Compound  Symmetry  System  Theory  Remark  Result
gaseous BHF  -  name: fluorohydridoboron  ωB97M-V without VV10//ωB97X-D3(BJ)  -  magnitude of the dipole moment 0.62 D
an isolated pair of neutral Rh and Cd atoms  -  lowest electronic state found, relative to the separate atoms  scalar-relativistic Hartree-Fock  not checked against measurements  interaction energy at a separation of 0.35 Å 8495.6 eV; interaction energy at a separation of 0.4 Å 5831.3 eV; interaction energy at a separation of 0.45 Å 4181.9 eV; interaction energy at a separation of 0.5 Å 3100.5 eV; interaction energy at a separation of 0.6 Å 1774.6 eV; interaction energy at a separation of 0.7 Å 1017.6 eV
amorphous SiO2 with 4.1 OH per nm²  -  reaction O-[C3H9Si]* + Zr(NMe2)4 → O-Zr(NMe2)3* + [C3H9Si]NMe2 (Zr(NMe2)4 = tetrakis(dimethylamido)zirconium) at a full inhibitor layer of (dimethylamino)trimethylsilane (bound by SiMe3(NMe2) + H* → SiC3H9* + C2H7N; 2.8 per nm²), less one molecule per cell,, 1.45 nm² cell, gas at 10 Pa  transition-state theory on ωB97M-V//r2SCAN+rVV10  not checked against measurements; one patch of a glass that a learned potential made; the slab has a lower form; with estimated vibrations  log10 of net reaction events per site per second at 150 °C, disregarding competing reactions -21.6; log10 of net reaction events per site per second at 250 °C, disregarding competing reactions -18.5; log10 of net reaction events per site per second at 350 °C, disregarding competing reactions -16.3
wurtzite AlN with In on 16.7% of the cation sites  -  stress-free, one quasi-random Al40In8N48 cell, single domain  r2SCAN+rVV10  this method missed its lab check  piezoelectric charge constant d33 5.1 pm/V; piezoelectric charge constant d31 -2.3 pm/V; piezoelectric charge constant d15 -3.4 pm/V; effective piezoelectric coefficient d33,f of a clamped film along c 3.80 pm/V
Si(100)-(2×1) with the dangling bond of every dimer atom saturated by one H  -  C atom (in C2H5; bonded to 2 H and C, and to Si of the surface) of reacted C2H4 (turned into C2H5 (with H from the slab, on Si)), coverage 0.85 per nm²  PBEsol ΔSCF on r2SCAN+rVV10 geometries  not checked against measurements; other products may be lower  C 1s binding energy minus that of C bonded to 2 H and C in gaseous C2H4 -2.10 eV
gas-phase dissociative electron attachment e⁻ + Si(OMe)3(OEt) → Si(OMe)3 + OEt⁻  -  -  ωB97M-V//ωB97X-D3(BJ)  not checked against measurements  minimum energy thermochemically required for the reaction at 0 K 3.80 eV
aqueous reaction of OH⁻ and N(CH3)4⁺ with Si(NHSiH3)2F-NHSiH3 (a model cluster for Si3N4) that breaks the Si–N bond  -  3 further explicit waters, etchant at 1 mol/L, its parts already together, associative path  PBE0-D3(BJ)/SMD//B3LYP-D4  this method missed its lab check; the change with temperature is unreliable; ωB97M-V's Si-N barriers are far below those from measured etch rates  lg(k/s⁻¹) per bond from Eyring theory at 80 °C and c(preassociated etchant) = 1 mol/L 5.7
bare Si0.5Ge0.5(100)-p(2×2) with asymmetric dimers  -  one impact of a neutral 25 eV Ar atom, incident along the normal, aimed at a point 0.1 Å from the highest Si atom, on a line that passes 0.10 Å from Si 0.9 Å below the top and 1.97 Å from Ge 3.1 Å below the top, slab at 0 K, depths below the host's highest atom, negative above it  r2SCAN molecular dynamics  one trajectory, not a mean  projectile kinetic energy Ek at time 1.2 fs 25.02 eV; projectile kinetic energy Ek at time 7.1 fs 24.93 eV; projectile kinetic energy Ek at time 13 fs 24.39 eV; projectile kinetic energy Ek at time 19.1 fs 22.18 eV; projectile kinetic energy Ek at time 26 fs 10.02 eV; projectile kinetic energy Ek at time 27.5 fs 6.28 eV
amorphous indium gallium zinc oxide with an atomic ratio of In:Ga:Zn = 1:3:2  -  H atom (neighbours In at 1.82 Å (which has 3 O), In at 1.99 Å (4 O); nearest O at 2.60 and 2.64 Å) at an O vacancy holding one H (charge +1; as H on metal; the missing O was bonded to 2 In, 1 Ga and 1 Zn; nearest metals In at 2.1 Å, In at 2.2 Å, Ga at 2.2 Å, Zn at 2.6 Å and Zn at 3.6 Å)  r2SCAN meta-GGA  such values missed their lab check, which had only other elements; a learned potential made the glass  ²H NMR quadrupolar coupling parameter C_Q 0.057 MHz; EFG asymmetry parameter η 0.32
amorphous InGaZnO4 of low density (5.24 g/cm³)  -  Ga atom (bonded to 4 O at 1.83 to 1.92 Å), defect-free, quenched sample 6  LAK on r2SCAN geometries  such values missed their lab check; a learned potential made the glass; the sign means little, as η is near 1  ⁷¹Ga quadrupole coupling C_Q (eQV_zz/h) 13.2 MHz
an O vacancy near the interface of amorphous HfO2 on monolayer WS2  -  3.2 Å into the amorphous HfO2 from interface 1, at a site bonded to 3 Hf  HSE06+D3(BJ)  one site in one model  M_tot (spin) for charge state +2 0.00 μB; d_min(Hf–Hf) across the vacancy, q = +2 3.40 Å
stepped 4H-SiC(000-1) surface with bilayer steps, H-terminated except at the reaction site  -  reaction SiH3* + H* → SiH2* + H2(g) (elimination from an adsorbed fragment; the group's H leaves with the other site's H, and its Si atom bonds to that site) at an atom of a step's edge and a top atom bonded to it (Si-SiH3 and C-H), 2.62 nm² cell  RPBE//r2SCAN+rVV10  not checked against measurements  reaction energy to the separated products 1.80 eV; ΔE_rxn (adsorbed products, before desorption) 1.83 eV; desorption energy of the gaseous product -0.03 eV
the gas-phase reaction [GaMe2(OiPr)]2 → 2 GaMe2(OiPr)  -  -  a collision-limit estimate on CCSD(T)//PBE0-D3(BJ)  not checked against measurements  log10 of the upper limit to the high-pressure-limit rate constant (s⁻¹) at 200 °C -0.7; log10 of the upper limit to the high-pressure-limit rate constant (s⁻¹) at 300 °C 3.0; log10 of the upper limit to the high-pressure-limit rate constant (s⁻¹) at 400 °C 5.6
the first transition state in the aqueous cleavage of the Si-C bond of Si(OH)3-CH=CH2 (a cluster model of a low-k film, as made or after a plasma) by HF  -  3 further explicit waters, etchant at 1 mol/L, associative path; at this point: Si-F forms and H transfer  B3LYP-D4/C-PCM  -  Si-C bond distance (bond to the leaving group) 1.861 Å; unsigned wavenumber of the imaginary mode 159 cm⁻¹; forming Si–F bond distance 2.155 Å; bond angle between the attacking and departing groups 82 degrees
clean (0001) surface of ruthenium  -  reaction [CH3O3S]* + Ru(EtCp)2 → EtCp* + [CH3O3S]Ru(EtCp)* (Ru(EtCp)2 = bis(ethylcyclopentadienyl)ruthenium) at a full inhibitor layer of methanesulfonic acid (bound by MeSO3H → CH3SO3* + ½ H2; 5.7 per nm²), 1.57 nm² cell, gas at 10 Pa  transition-state theory on r2SCAN+rVV10  not checked against measurements; a surface atom is drawn up, over an unknown barrier; an inhibitor lifts off the surface, over an unknown barrier; from a constrained structure, not a true saddle; includes a rearrangement of the surface; the final products' energy is unknown; with estimated vibrations  log10 of net reaction events per site per second at 150 °C, disregarding competing reactions -84.6; log10 of net reaction events per site per second at 250 °C, disregarding competing reactions -68.8; log10 of net reaction events per site per second at 350 °C, disregarding competing reactions -57.9
Si in fcc Cu: grain-boundary diffusion, Σ9 (221)[1-10] symmetric tilt  -  -  DFT (PBEsol)  the same calculation in r2SCAN missed its lab check  relative energy of substitutional Si, referenced to the most stable Si state there 0.00 eV; excess energy of the Si_Cu–V_Cu defect complex over the most favorable Si state there 0.55 eV; relative stability of the Si interstitial/interstitialcy (energy above the lowest-energy Si state there) 0.76 eV
orthorhombic titanium disilicide  Fddd, orthorhombic  freestanding 1.7-nm-thick (001)-oriented thin film, with a the shortest axis and c the longest, 8 atomic layers  r2SCAN meta-GGA  this method missed its lab check on elements' work functions  WF 3.55 eV
non-crystalline Al2O3 with 7.2 surface OH groups per square nanometer  -  reaction O-H* + Mo(NMe2)4 → O-Mo(NMe2)3* + HNMe2 (Mo(NMe2)4 = tetrakis(dimethylamido)molybdenum) at a full inhibitor layer of bis(dimethylamino)dimethylsilane (bound by SiMe2(NMe2)2 + H* → SiC4H12N* + C2H7N; 1.8 per nm²), 1.11 nm² cell, gas at 10 Pa  transition-state theory on rev-vdW-DF2//r2SCAN+rVV10  not checked against measurements; from a constrained structure, not a true saddle; its electronic state is in doubt; one patch of a glass that a learned potential made; the slab has a lower form; with estimated vibrations  log10 of net reaction events per site per second at 150 °C, disregarding competing reactions -15.3; log10 of net reaction events per site per second at 250 °C, disregarding competing reactions -13.4; log10 of net reaction events per site per second at 350 °C, disregarding competing reactions -12.1
gas-phase dissociative electron attachment e⁻ + GeH(OMe) → GeH + OCH3⁻  -  -  CCSD(T)//ωB97X-D3(BJ)  not checked against measurements  minimum energy thermochemically required for the reaction at 0 K 2.29 eV
amorphous indium gallium zinc oxide with an atomic ratio of In:Ga:Zn = 1:1:2  -  Zn atom (bonded to 4 O; 2.50 Å from the defect) at interstitial H (charge +1; as a hydroxyl; nearest metals Zn at 2.5 Å, Zn at 2.6 Å, In at 2.7 Å, In at 2.8 Å and Ga at 2.9 Å)  LAK on r2SCAN geometries  such values missed their lab check; a learned potential made the glass; includes a lasting rearrangement of the glass  ⁶⁷Zn NQCC (C_Q) -21.3 MHz
RhAl  Pm-3m  Cl trapped at a vacancy of Al, Cl next to 8 Rh and 6 Al  r2SCAN meta-GGA  -  ħω_min of the three Cl normal modes (frozen host) 21 meV; second-lowest of the three local vibrational mode energies of Cl (host atoms fixed) 21 meV; highest of the three localised-mode energies of chlorine (frozen host) 21 meV
IrF3 on Ir(211)  -  -  r2SCAN+rVV10//rev-vdW-DF2  the same calculation in rev-vdW-DF2 missed its lab check on binding energies; some starts fell apart, so it may be short-lived  harmonic Gibbs free energy of adsorption at 10 Pa and 200 °C -3.45 eV; harmonic Gibbs free energy of adsorption at 10 Pa and 300 °C -3.17 eV; harmonic Gibbs free energy of adsorption at 10 Pa and 400 °C -2.88 eV
CH3N on the Ru/Si-terminated CsCl-type RuSi(110) surface  -  -  RPBE//rev-vdW-DF2  the same calculation in rev-vdW-DF2 missed its lab check  energy of formation from CH4(g), NH3(g) and H2(g) 1.51 eV
2H-aluminium nitride  -  B interstitial  r2SCAN with HSE06 band edges  a lower state may be missing; a charge may not be stable; an unsure finite-size correction; the host's gap may be too narrow  (2−/3−) thermodynamic transition level above the valence band edge 5.44 eV; (2−/3−) thermodynamic transition level below the conduction band edge 0.15 eV
gaseous SiCl(NH3)  -  name: amminechlorosilicon  binary-encounter-Bethe (BEB) theory on Hartree-Fock orbitals with an ωB97M-V threshold  not checked against measurements  maximum total electron ionization cross section σ_max 10.8 Å²; electron energy at the peak of the ionisation cross section 59 eV
an N dangling bond (backed by two Ga and one Al) with added H near the interface of Al2O3 on Al0.25Ga0.75N(0001)  -  1.3 Å into the Al0.25Ga0.75N from interface 2, the N face, (000-1), of Al0.25Ga0.75N against Al2O3  HISS  one site in one model; a lower structure may be missing; not checked against measurements  E_bind of H (isolated-atom reference, positive = stable against loss of the atom), same charge 0 with and without the atom 4.83 eV; binding energy relative to an isolated H atom (positive if bound) with the Fermi level at the valence band maximum of Al0.25Ga0.75N 4.83 eV; Eb vs. free H atom (EF = Ev + Eg/2 in Al0.25Ga0.75N, > 0 if bound) 4.55 eV; Eb vs. free H atom (EF = Ec of Al0.25Ga0.75N, > 0 if bound) 2.25 eV
hexagonal niobium(II) sulfide  P-6m2, hexagonal  -  RPBE  not checked against measurements  e-ph coupling constant 0.620; transport electron-phonon coupling constant λtr along a 0.694; transport electron-phonon coupling constant λtr along c 0.661; ω_log 22.0 meV
beta-trisilicon tetranitride  -  C dopant on a Si site adjacent to the H interstitial, charge +1, atom: N with 1 H at 1.01 Å and 2 Si at 1.70 Å, 1.0 Å from the defect  PBEsol ΔSCF on r2SCAN geometries  such values missed their lab check  N 1s core-level shift relative to the same site in the perfect crystal 0.30 eV; ΔEB(N 1s) relative to the perfect-crystal N site average 0.01 eV
Ge  Fd-3m  cleavage through a sheet of interstitial H in the (111) plane, 14.31 H per nm² or 2 per primitive cell of the plane, neutral cell, cut between atomic planes 2.46 Å apart  r2SCAN meta-GGA  the guests by themselves already part the crystal  energy per unit area to pull the two half-crystals rigidly apart by 0.25 Å -0.007 J/m²; energy per unit area to pull the two half-crystals rigidly apart by 0.45 Å -0.007 J/m²; energy per unit area to pull the two half-crystals rigidly apart by 0.65 Å -0.007 J/m²; energy per unit area to pull the two half-crystals rigidly apart by 0.9 Å -0.005 J/m²; energy per unit area to pull the two half-crystals rigidly apart by 1.08 Å -0.004 J/m²; energy per unit area to pull the two half-crystals rigidly apart by 1.4 Å -0.003 J/m²
two-atom system of uncharged In and Pt in free space  -  lowest electronic state found, relative to the separate atoms  scalar-relativistic CCSD(T)  not checked against measurements  interaction energy at a separation of 0.9 Å 482.3 eV; interaction energy at a separation of 1 Å 306.0 eV
Ge-doped tetragonal Hf0.5Zr0.5O2 (P42/nmc) with 6.25% of the cation sites substituted  -  clamped to the polar phase's (001) plane at +1% biaxial strain, in its own lowest orientation, one quasi-random Hf15Zr15Ge2O64 cell  r2SCAN meta-GGA  not checked against measurements; the tetragonal cell is distorted, and is tetragonal only on average  smallest of the three pseudocubic lattice parameters 5.055 Å; second-longest pseudocubic lattice parameter 5.079 Å; max(apc, bpc, cpc) 5.355 Å
the Σ33 (441)[1-10] symmetric tilt grain boundary in bcc W  -  -  r2SCAN + Landauer transport  this method missed its lab check; may not be converged  specific resistance 1.50 fΩ m²; mean electron reflectance 55.1 %; area-normalized Landauer conductance 0.3664 ×10¹⁵ S/m²